Calculations on Na2Nd2PtO6 (#5) with HSE06 hybrid DFT (remark: 4f levels left out) yield a calculated least direct gap of 3.83 eV and a calculated band gap with spin-orbit coupling of 3.82 eV.
With HSE06 hybrid DFT, we obtain for LaYO2(O2) (#8) a calculated least direct gap of 5.62 eV.